| formula | space group | system | theory | remark | result |
|---|---|---|---|---|---|
| beta-titanous chloride | - | neutral titanium vacancy, supercell of 24 atoms | r2SCAN+rVV10 | doubtful | net spin moment of the cell 0.067 μB |
| tetragonal LaSnPb2 intermetallic | P4/mmm | - | rev-vdW-DF2 | - | volume 30.6 Å³ per atom |
| NbWTe2S2 | - | 2D sheet | DFT (PBE) | - | calculated band gap 0.00 eV |
| (11-20) wurtzite zinc monosulfide surface | P63mc | slab thickness = 3.8 Å | DFT (PBE) | doubtful: it includes the strain energy of another functional's geometry | surface energy 0.29 J/m² |